Calculated properties

We ran DFT (r2SCAN) on Mg6CdPb3 (P-3m1) and found that its density is 5.68 g/cm^3, its energy above the lowest-energy combination of other phases is 78 meV per atom, its cohesive energy of the solid is 2.06 eV per atom and its N(E_F) is 0.21 per eV per atom.
We ran DFT (r2SCAN) on Pb2CoTaO6 (I4mm) and found that its density is 9.09 g/cm^3 and its cohesive energy of the solid is 5.43 eV per atom.
We ran r2SCAN+U on Ni2RhTiO6 (R3) and found that its density is 5.99 g/cm^3, its energy above the lowest-energy combination of other phases is 61 meV per atom and its N(E_F) is 0.35 per eV per atom.
When Mn3Rh3IrSb (R3m) is calculated with r2SCAN+rVV10, the density is 11.23 g/cm^3, the cohesive energy of the solid is 5.28 eV per atom and the N(E_F) is 0.179 per eV per atom.
We ran r2SCAN+rVV10 on In3TaS2 (P-6m2) and found that its density is 7.36 g/cm^3, its energy above the lowest-energy combination of other phases is 16 meV per atom, its cohesive energy of the solid is 4.40 eV per atom and its N(E_F) is 0.36 per eV per atom.
When TlCdF3 (thallium cadmium trifluoride) (I4/mcm) is calculated with DFT (PBE), the density is 6.96 g/cm^3, the energy above the lowest-energy combination of other phases is -27 meV per atom and the cohesive energy of the solid is 3.27 eV per atom. In experiments on TlCdF3 (perovskite (cubic), Pm-3m), the density is 7.309 g/cm³ (298 K, X-ray).
When stannite-type CuMn2InSe4 is calculated with DFT (PBE), the density is 5.04 g/cm^3, the energy above the lowest-energy combination of other phases is 4 meV per atom and the cohesive energy of the solid is 3.45 eV per atom.
When trüstedtite (trinickel tetraselenide) is calculated with DFT (r2SCAN), the density is 6.64 g/cm^3, the energy above the lowest-energy combination of other phases is -30 meV per atom, the cohesive energy of the solid is 3.81 eV per atom and the N(E_F) is 0.51 per eV per atom. When Ni3Se4 (Fd-3m) is measured, the density is 6.62 g/cm³ (trüstedite, calculated from X-ray cell).
We ran DFT (PBE) on CoV2O6 (cobalt(II) metavanadate) (C2/m) and found that its density is 3.56 g/cm^3, its energy above the lowest-energy combination of other phases is 17 meV per atom and its cohesive energy of the solid is 5.82 eV per atom.
When PbSb2O6-type strontium metaantimonate (P-31m) is calculated with DFT (r2SCAN), the density is 5.42 g/cm^3, the energy above the lowest-energy combination of other phases is -104 meV per atom and the cohesive energy of the solid is 4.74 eV per atom.
We ran optB86b-vdW on PdTe2Cl6 (P-1) and found that its density is 3.70 g/cm^3 and its energy above the lowest-energy combination of other phases is 55 meV per atom.
When LaNiSn3 (Pm-3m) is calculated with DFT (r2SCAN), the density is 7.30 g/cm^3, the energy above the lowest-energy combination of other phases is 357 meV per atom, the cohesive energy of the solid is 3.90 eV per atom and the N(E_F) is 0.74 per eV per atom.